DFT results

formula  system  functional  remark  electronic adsorption energy ΔE<sub>ads</sub>, exothermic negative [eV]
NH<sub>3</sub> at the mono-F-terminated Si(111) surface, one F per topmost Si  adsorbed as the whole molecule, 0.87 per square nanometre  CCSD(T)-corrected RPA+rSE//r2SCAN+rVV10  not checked against measurements; an idealized termination  -0.33
Pt(MeCp)Me3 adsorbed on bare monoclinic HfO2(-111)  adsorbed as the whole molecule, 0.76 per square nanometre  rev-vdW-DF2//r2SCAN+rVV10  not checked against measurements  -0.86